rev-vdW-DF2 predicts that Sb2S (P-3m1) has a net spin moment of 0.00 μ_B/atom.
r2SCAN meta-GGA gives Hf3Al3C (Fd-3m) a net spin moment of 0.00 μ_B/atom.
r2SCAN meta-GGA predicts that WC-type HfS has a net spin moment of 0.00 μ_B/atom.
r2SCAN meta-GGA gives SrIrSi3 (I4mm) a net spin moment of 0.00 μ_B/atom.
HSE06+D3 predicts that gamma′-GaSe (R-3m) has a net spin moment of 0.00 μ_B/atom.
HSE06 hybrid DFT predicts that Cu2CdSiSe2S2 (C2) has a net spin moment of 0.00 μ_B/atom.
r2SCAN meta-GGA gives Ti5VC5 (C2/m) a net spin moment of 0.00 μ_B/atom.
r2SCAN+U gives CsTlNiF6 (Imma) a net spin moment of 0.00 μ_B/atom.
HSE06 hybrid DFT gives La3GaSe6 (Cmc21) a net spin moment of 0.00 μ_B/atom.
r2SCAN meta-GGA predicts that La3Zn3Ga2 (Cmcm) has a net spin moment of 0.00 μ_B/atom.
r2SCAN+rVV10 gives BiSb3O9 (P21/m) a net spin moment of 0.00 μ_B/atom.
r2SCAN+U predicts that Ag3NiF6 (P21/c) has a net spin moment of 0.10 μ_B/atom.
r2SCAN meta-GGA gives Ca2RuO4 (P21/c) a net spin moment of 0.29 μ_B/atom.
r2SCAN meta-GGA predicts that LiNi5 (C2/m) has a net spin moment of 0.53 μ_B/atom.
GGA-PBEsol predicts that Ag3ZnIn (P213) has a net spin moment of 0.00 μ_B/atom.
r2SCAN meta-GGA gives MoB-type WB a net spin moment of 0.00 μ_B/atom.